When a Br atom (bonded to Al of the surface) of reacted HBr (split into Br (on Al) and H (on O)) on bare a-Al2O3 surface (θ = 0.90 nm⁻²) is calculated with r²SCAN ΔSCF on r²SCAN+rVV10 geometries (remark: not checked against measurements; one small patch, and a learned potential made the glass; other products may be lower), the Br 3d5/2 BE shift (reference: Br attached to H in HBr vapor) is -2.74 eV, the Br 3d5/2 CLS in the initial-state approximation, relative to Br bonded to H in isolated HBr molecules is -1.21 eV and the electronic relaxation part of the bromine 3d5/2 XPS shift, referenced to Br attached to H in HBr vapour is -1.53 eV. We ran r²SCAN ΔSCF on r²SCAN+rVV10 geometries on a Br atom (no bond to the surface; accepting 3 H bonds from N) of reacted HBr (split into Br (with no bond to the surface) and H (on N)) on β-Si3N4(10-10) surface with 4.5 NH2 and 4.5 NH groups per nm² (θ = 0.76 nm⁻²) (remark: not checked against measurements; other products may be lower) and found that its Br 3d5/2 BE shift (reference: Br attached to H in HBr vapor) is -5.44 eV, its Br 3d5/2 CLS in the initial-state approximation, relative to Br bonded to H in isolated HBr molecules is -3.30 eV and its electronic relaxation part of the bromine 3d5/2 XPS shift, referenced to Br attached to H in HBr vapour is -2.14 eV. We ran HSE06 ΔSCF on r²SCAN+rVV10 geometries on a Br atom (in Br2Sb; bonded to Sb; one of 2 alike) of the adsorbed product of the step O-H* + SbBr3 → O-SbBr2* + HBr on α-cristobalite SiO2(101) with 4.9 single silanols per nm² (coverage 0.61 per nm²) (remark: not checked against measurements; the product may have lower forms; less sure, as electrons probably drifted into a level that the hole pulls down) and found that its Br 3d5/2 BE shift (reference: Br attached to Sb in SbBr3 vapor) is -0.94 eV.